DFT results

Within r²SCAN, Mo2PdCu in P4/nmm is found to have a net spin moment of 0.00 μB per atom.
Within r²SCAN, Hf2B in P63/mmc is found to have a net spin moment of 0.00 μB per atom.
CrGe3 in P-3m1 was studied in r²SCAN, where its net spin moment equals 0.00 μB per atom.
LiMnC in Pbcm was studied in r²SCAN, where its net spin moment equals 0.00 μB per atom.
PH4Br in P4/nmm was studied in r²SCAN+rVV10, where its net spin moment equals 0.00 μB per atom.
Within r²SCAN, WNiB in P-62m is found to have a net spin moment of 0.00 μB per atom.
Within r²SCAN, Ba3LaCuAs4 in Cm is found to have a net spin moment of 0.00 μB per atom.
Na2RuO4 in Fddd was studied in r²SCAN, where its net spin moment equals 0.00 μB per atom.
NiGaO3 in Pnma was studied in r²SCAN+U (remark: the magnetic order is undecided), where its net spin moment equals 0.07 μB per atom.
Hf2Mn4Zn3C3 in Cmcm was studied in GGA-PBEsol (remark: the magnetic order is undecided), where its net spin moment equals 0.00 μB per atom.
NiTeO4 in P21212 was studied in r²SCAN+U, where its net spin moment equals 0.00 μB per atom.
Within r²SCAN+rVV10, LaRhSe in P63/mmc is found to have a net spin moment of 0.00 μB per atom.
NiInC in I4/mmm was studied in r²SCAN, where its net spin moment equals 0.00 μB per atom.
ordered Cs0.5Li0.5Ge in Fd-3m was studied in r²SCAN, where its net spin moment equals 0.00 μB per atom.
MnPd4H in C222 was studied in r²SCAN, where its net spin moment equals 0.81 μB per atom.
Fe11O16 in P-4m2 was studied in r²SCAN+U, where its net spin moment equals 0.89 μB per atom.
Li2Ru2Si2B in I4/mmm was studied in r²SCAN, where its net spin moment equals 0.00 μB per atom.
SrNb in P-3m1 was studied in r²SCAN (remark: the magnetic order is undecided), where its net spin moment equals 0.00 μB per atom.
Within r²SCAN+rVV10, NaInI4 in P212121 is found to have a net spin moment of 0.00 μB per atom.
In5Al7O18 in P2221 was studied in HSE, where its net spin moment equals 0.00 μB per atom.
Bi2ZnFeTe5 in P2/m was studied in r²SCAN+rVV10, where its net spin moment equals 0.00 μB per atom.
Within r²SCAN+rVV10, Sr4SnTe5 in I4 is found to have a net spin moment of 0.00 μB per atom.
Within r²SCAN+rVV10, Cu2HgBeO5 in Cmcm is found to have a net spin moment of 0.00 μB per atom.
ThFe2GeSi in I4mm was studied in r²SCAN, where its net spin moment equals 0.00 μB per atom.